First-principles data

GaB2P3 (space group P3m1) (+1.6% biaxial strain in the (0001) plane) was studied in LDA, where its computed minimum direct band gap equals 1.165 eV.

Within optB86b-vdW, HfRhPtSi (space group I-4m2) (on the lattice of HfRhPtAl) is found to have a DOS near E_F (about ±0.2 eV) of 0.970 states/eV per atom and a mean Fermi speed of 2.186 10⁵ m/s.

Ca₆ZrSe₈ (space group Fm-3m) (biaxially strained by -1.5% in the (001) plane) was studied in HSE06, where its ρ equals 3.994 g/cc, its mean distance to the closest neighbouring atom equals 2.819 Å, its shortest Ca–X distance (X in the first shell) equals 2.905 Å, its longest Ca bond length in the first coordination shell equals 2.973 Å and its lattice strain Δd/d_0 of the (001) planes equals 0.612 %.

MgMnAu₃Sn (space group R3m) was studied in r2SCAN (remark: not the ground state), where its ρ equals 11.21 g/cc, its mean distance to the closest neighbouring atom equals 2.856 Å, its unit cell dimension a equals 5.517 Å, its unit-cell parameter c equals 13.30 Å, its average distance from Mn to its 6 nearest neighbors equals 2.730 Å and its average distance from Au to its 6 nearest neighbors equals 2.749 Å.

Pd₅In₇ (space group I4mm) was studied in SG4, where its DOS near E_F (about ±0.4 eV) equals 0.362 states/eV per atom.

Within OFR2, RuSi₂ (space group I4/mcm) is found to have a DOS near E_F (about ±0.2 eV) of 0.427 states/eV per atom.

TaWTi₂C₄ (space group P3m1) (with the lattice vectors of TaWMo₂C₄) was studied in r2SCAN, where its mean distance to the closest neighbouring atom equals 2.190 Å and its mean distance between the titanium site and the 6 closest atoms equals 2.208 Å.

Sc₂ZnAl (space group P4/mmm) (biaxially strained by +2% in the (110) plane) was studied in r2SCAN, where its lattice strain Δd/d_0 of the (110) planes equals -0.824 %.

MgZr₂Pd₃ (space group P4/mmm) was studied in LDA, where its volume per atom equals 16.9 Å³ per atom.

Within DSH, Zr2SnSSe5 (space group P3m1) is found to have a computed minimum direct band gap of 1.881 eV.

Within r2SCAN+D3(BJ)-ATM, CdBr2 (space group P3m1) is found to have a volume per atom of 29.2 Å³ per atom.

Al₄BNP₄ (space group R3m) was studied in HISS, where its computed minimum direct band gap equals 1.756 eV and its orientationally averaged effective hole mass (harmonic average) equals 0.425 m_0.

Within DD-PBE0, CaCsSCl (space group R3m) (with the lattice vectors of CaTlSCl) is found to have a computed energy gap of 5.02 eV.

Within mBEEF, WTiSi (space group Pmmn) (on the lattice of WMoSi) is found to have a DOS near E_F (about ±0.2 eV) of 0.535 states/eV per atom.

Zn5S4Te (space group I-4) was studied in SevenNet-l3i5 (machine-learned potential), where its E_form equals -0.71 eV per atom.

Within OFR2, TlHfS₂Cl (space group P2₁/m) is found to have a computed energy gap of 1.44 eV.

MAX-phase Hf₂SnN was studied in HSE06, where its E_form equals -1.04 eV per atom.

C2Br4S2 (space group P21/c) (on the lattice of C2Cl4S2) was studied in rVV10, where its mean distance to the closest neighbouring atom equals 1.899 Å and its d_avg (Br site to first-shell neighbours) equals 1.978 Å.

Within r2SCAN+rVV10, Hf₂CSn (space group R3m) (remark: doubtful: it includes the strain energy of another functional's geometry) is found to have an E_form of -0.88 eV per atom.

Within LDA, TiTaMoRh (space group F-43m) (remark: doubtful) is found to have a DOS near E_F (about ±0.2 eV) of 0.507 states/eV per atom.

MgCd₃O₄ (space group I4/mmm) was studied in WC, where its DOS near E_F (about ±0.2 eV) equals 0.098 states/eV per atom.

Within PBEsol, Sr₃ZnGe₃Si₂ (space group P-62m) (remark: without LO-TO splitting) is found to have a highest phonon wavenumber at q = 0 (without LO–TO splitting) of 246 cm⁻¹.

Within r2SCAN, InSb (space group I41/amd) (remark: doubtful) is found to have a mean Fermi speed of 11.13 10⁵ m/s.

Within LDA, half-Heusler TiCoSb (-3% uniaxial strain parallel to [110]) is found to have a computed minimum direct band gap of 1.639 eV.